First-principles data

Compound & Symmetry & System & Method & Shortest C–S bond length, q = +2 [angstrom] & off-centre displacement of the C atom at charge +2 [angstrom] \\
\hline
galena (lead sulfide) & Fm$\bar{3}$m, cubic & C replacing S (C$_\text{S}$) & r2SCAN+rVV10 & 1.67 & 2.04 \\